Al₄Co₃Rh (space group P4/mmm)
functional: r2SCAN
average net Bader charge per Co atom: -1.98 e
average net Bader charge per Rh atom: -2.14 e
average net Bader charge per Al atom: 2.02 e

BrClOSr₂ (space group C2/m)
functional: r²SCAN+rVV10
average net Bader charge per Sr atom: 1.57 e
average net Bader charge per O atom: -1.48 e
average net Bader charge per Br atom: -0.83 e
average net Bader charge per Cl atom: -0.83 e